DFT results

1. YGaAl (space group C2/m): r2SCAN average Bader charge of Y 1.50 e, average Bader charge of Ga -1.71 e, average Bader charge of Al 0.22 e
2. Sn₂OF₂ (space group P2₁/m): r2SCAN+rVV10 average Bader charge of Sn 1.46 e, average Bader charge of O -1.32 e, average Bader charge of F -0.80 e
3. Ba3SrGa2 (space group Pmc21): r2SCAN average Bader charge of Ba 0.94 e, average Bader charge of Sr 1.19 e, average Bader charge of Ga -2.00 e
4. Sc4NiRu2 (space group R-3m): r2SCAN average Bader charge of Sc 1.42 e, average Bader charge of Ni -1.06 e, average Bader charge of Ru -2.30 e